When Ca2VN3 in C2/c is calculated with DD-RSH-CAM, the calculated minimum direct energy gap less the fundamental gap with the dielectric-dependent range-separated hybrid DD-RSH-CAM is 0.08 eV.

We ran PBEsol on PrRe₄Si₂ in Cmmm, No. 65 and found that its compression modulus is 183 GPa.

We ran Boltzmann equation in the hybrid HSE06 on half-Heusler ScPtSb in F-43m and found that its wave-like tunneling fraction of κL at 300 K from the Boltzmann transport equation with HSE06 is 0.50 %, its max-to-min anisotropy ratio of the phonon thermal conductivity at 300 K from HSE06 BTE calculations is 1.00, its lattice contribution to the thermal conductivity at 300 K, minimized over direction (Boltzmann equation, HSE06 hybrid functional) is 13.94 W m⁻¹ K⁻¹, its mean relative phonon linewidth at 300 K (HSE06) is 0.5 % and its average lattice thermal conductivity at 300 K from the Boltzmann transport equation (HSE06) is 13.94 W m⁻¹ K⁻¹.

We ran r²SCAN on SrAl₂O₄ in P2₁, No. 4 and found that its ρ is 3.56 g/cm³, its formation energy ΔEcp relative to the most competing phases is -7 meV per atom and its cohesive energy of the solid is 6.23 eV atom⁻¹.